Simulation summary

| compound | space group | case | expt. | functional | remark | result |
|---|---|---|---|---|---|---|
| C$_{3}$NbTaTi | P3m1, trigonal | P$_\text{C}$ (next to 3 Ta and 3 Ti), 16.7% P doping | - | WC | - | electronic DOS in a window of about ±0.4 eV centered on the Fermi energy 0.375 states/eV per atom |
| Ge2Si3 | C2/m | Sb substituting for Ge (next to 3 Ge and 1 Si), 1 in 12 | - | r²SCAN | - | a-axis lattice constant 6.807 Å; b-axis length 3.920 Å; c-axis lattice parameter 16.18 Å; mean distance between the dopant and its 4 nearest neighbours 2.601 Å; relative change in mean atomic volume 1.466 % |
| AsP$_{2}$Sb | P1, triclinic | 2D sheet, 2 layers thick | - | HSEsol | doubtful: the step to a band edge, which was taken from another method's bands, may not hold here | ionisation energy 4.06 eV |
| Ba$_{2}$N | R-3m, rhombohedral | - | - | WC | - | electronic DOS in a window of about ±0.2 eV centered on the Fermi energy 0.649 states/eV per atom; average electron speed at the Fermi level 2.782 10⁵ m/s |
| bromargyrite (AgBr) | - | (001) surface plane, 5.8 Å thick | - | GGA-PBE | - | specific surface energy 0.10 J/m² |
| Sn | P6$_{3}$/mmc, hexagonal | (0001) surface plane, H-terminated 22.6 Å slab | bulk Sn (α): band gap = 0.0 eV (300 K, direct) | GGA-PBE | - | theoretical energy band gap 0.00 eV |
| GaPSZn | R3m, rhombohedral | (11-20) surface plane, 7.6 Å thick | - | HSE06@PBE | - | electron affinity χ 3.43 eV |
| CdSb$_{2}$Sn | P3m1, trigonal | - | - | GGA-PBEsol | - | wavenumber of the lowest-lying optical phonon at the Brillouin zone centre (negative if imaginary) 22.49 cm⁻¹ |
| In3PAs2 | Imm2 | (010) surface, 19.2 Å film | - | optB88-vdW | doubtful: it includes the strain energy of another functional's geometry | specific surface energy 0.60 J/m² |
| MoS$_{2}$Se$_{2}$V | P3m1, trigonal | - | - | PBE+D3(BJ) | - | a-axis lattice constant 3.219 Å; c-axis lattice parameter 12.11 Å |
| theta-Al2O3 | C2/m | (100) surface, 5.8 Å film | Al2O3 (amorphous): electron affinity = 3 eV | MS2 | - | electron affinity χ 2.36 eV |
| Al$_{5}$Nb | P6$_{3}$22, hexagonal | - | - | GGA-PBE | - | volume 16.4 Å³/atom |